First-principles data

crystal  space group  case  theory  remark  result
FeMn(110)  Pm-3m  3.9-Å-thick slab  PBEsol  doubtful  electronic density of states near the Fermi level (within about 0.2 eV) 1.431 states/eV per atom; spin polarization near the Fermi level 38.00 %; largest single-site spin moment (m_max) 2.934 μ_B
orthorhombic NiGe  -  -  r²SCAN  -  electronic density of states near the Fermi level (within about 0.2 eV) 0.305 states/eV per atom
Zr2CN  R-3m  -  WC  -  electronic density of states near the Fermi level (within about 0.2 eV) 0.254 states/eV per atom; mean Fermi speed 8.098 10⁵ m/s
rock-salt YAs  Fm-3m  -  PBEsol  -  electronic density of states near the Fermi level (within about 0.2 eV) 0.117 states/eV per atom
CoPtAl2  Pmc21  (010) surface, 15.5 Å film  LDA  -  electronic density of states near the Fermi level (within about 0.2 eV) 0.704 states/eV per atom
ZrTiNbN3  Imm2  (010) surface, 8.8 Å film  PBEsol  -  electronic density of states near the Fermi level (within about 0.2 eV) 0.385 states/eV per atom
SnVS2Se2  C2/m  two-dimensional crystal, 1-layer  PBE+D3(BJ)  -  electronic density of states near the Fermi level (within about 0.2 eV) 0.506 states/eV per atom; spin polarization near the Fermi level 60.91 %; largest single-site spin moment (m_max) 1.006 μ_B
LaO(110)  Fm-3m  5.4-Å-thick slab  PBEsol  -  electronic density of states near the Fermi level (within about 0.2 eV) 0.782 states/eV per atom
TaHfTe4  P2/m  two-dimensional crystal, 2-layer  LDA  -  electronic density of states near the Fermi level (within about 0.2 eV) 0.525 states/eV per atom
B2 NiMn  Pm-3m  (110) surface, 10.3 Å film  PBE  -  electronic density of states near the Fermi level (within about 0.2 eV) 0.596 states/eV per atom; spin polarization near the Fermi level -33.22 %; largest single-site spin moment (m_max) 3.616 μ_B
PdCo2(11-20)  P-3m1  3.8-Å-thick slab  PBE  -  electronic density of states near the Fermi level (within about 0.2 eV) 1.040 states/eV per atom; spin polarization near the Fermi level -67.76 %; largest single-site spin moment (m_max) 1.948 μ_B
Co3Pd  Imm2  (100) surface, 3.9 Å film  PBE  -  electronic density of states near the Fermi level (within about 0.2 eV) 1.169 states/eV per atom; spin polarization near the Fermi level -71.28 %; largest single-site spin moment (m_max) 1.985 μ_B
V2CO2  I-4m2  -  LDA  -  electronic density of states near the Fermi level (within about 0.2 eV) 0.830 states/eV per atom; spin polarization near the Fermi level 28.06 %; largest single-site spin moment (m_max) 0.180 μ_B
NiPdSi2(010)  Pmn2_1  5.3-Å-thick slab  LDA  doubtful  electronic density of states near the Fermi level (within about 0.2 eV) 0.681 states/eV per atom
In2PAs(11-20)  R-3m  5.9-Å-thick slab  LDA  -  electronic density of states near the Fermi level (within about 0.2 eV) 0.799 states/eV per atom
half-Heusler PtMgSb(110)  -  11.2-Å-thick slab  PBEsol  -  electronic density of states near the Fermi level (within about 0.2 eV) 0.402 states/eV per atom
Cu5Ir(100)  C2/m  18.8-Å-thick slab  PBE  -  electronic density of states near the Fermi level (within about 0.2 eV) 0.546 states/eV per atom
TaP(11-20)  P-6m2  8.2-Å-thick slab  r²SCAN  doubtful  electronic density of states near the Fermi level (within about 0.2 eV) 0.389 states/eV per atom
In6PSb5(10-10)  P-3m1  7.3-Å-thick slab  PBE  -  electronic density of states near the Fermi level (within about 0.2 eV) 0.366 states/eV per atom
NbTi2N3(001)  I4/mmm  12.9-Å-thick slab  PBEsol  -  electronic density of states near the Fermi level (within about 0.2 eV) 0.475 states/eV per atom
HfSeTe  P3m1  sheet, 2 layers  r²SCAN  -  electronic density of states near the Fermi level (within about 0.2 eV) 0.143 states/eV per atom
Ru2Pt  Immm  (010) surface, 7.6 Å film  LDA+SOC  -  electronic density of states near the Fermi level (within about 0.2 eV) 1.434 states/eV per atom
Th3Si2(101)  P4/mbm  7.3-Å-thick slab  r²SCAN  -  electronic density of states near the Fermi level (within about 0.2 eV) 0.840 states/eV per atom
CoB  Pnma  -  PBE  doubtful  electronic density of states near the Fermi level (within about 0.2 eV) 0.174 states/eV per atom
GeSSe  P2/m  -  LDA  doubtful  electronic density of states near the Fermi level (within about 0.2 eV) 0.148 states/eV per atom
Al2Mg(0001)  P-3m1  21.5-Å-thick slab  PBEsol  -  electronic density of states near the Fermi level (within about 0.2 eV) 0.430 states/eV per atom
1T-NiTe2(11-20)  P-3m1  5.8-Å-thick slab  r²SCAN  -  electronic density of states near the Fermi level (within about 0.2 eV) 0.695 states/eV per atom
Zr2SiGe  Pmn2_1  -  r2SCAN+D3(BJ)  -  electronic density of states near the Fermi level (within about 0.2 eV) 0.225 states/eV per atom
FeB-type TiSi(001)  Pnma  5.0-Å-thick slab  rev-vdW-DF2  -  electronic density of states near the Fermi level (within about 0.2 eV) 1.253 states/eV per atom
Y2Re2AlSb  Amm2  (010) surface, 8.4 Å film  PBE  -  electronic density of states near the Fermi level (within about 0.2 eV) 0.592 states/eV per atom
CoMnB4(110)  Pmm2  9.4-Å-thick slab  PBE  doubtful  electronic density of states near the Fermi level (within about 0.2 eV) 0.394 states/eV per atom
Ba2ScCAs  P-6m2  (11-20) surface, 6.3 Å film  AM05  -  electronic density of states near the Fermi level (within about 0.2 eV) 0.710 states/eV per atom